Within r2SCAN+rVV10, a free-standing (-101) film of 8 cation layers cut from monoclinic (P21/c) HfO2 (with 3 NH3 taken up on each face per 35 Å² cell) (remark: not checked against measurements; some molecules are loosely bound and turn easily; sensitive to the arrangement of H; the k-mesh can miss a band edge) is found to have an electron affinity χ referenced to the bulk CBM on the side with the higher vacuum level of 0.12 eV and a bulk-referenced electron affinity (lower-vacuum-level side) of -0.40 eV.

Within LAK on r2SCAN geometries, an O atom (bonded to 1 In, 2 Ga and 1 Zn; 3.54 Å from the defect) at interstitial H (charge +1; as a hydroxyl; nearest metals Ga at 2.3 Å, Ga at 2.4 Å, Zn at 2.6 Å, Zn at 2.6 Å and Ga at 2.9 Å) in InGaZnO₄ in the amorphous phase (remark: such values missed their lab check; a learned potential made the glass) is found to have an oxygen-17 quadrupolar coupling C_Q of -3.35 MHz.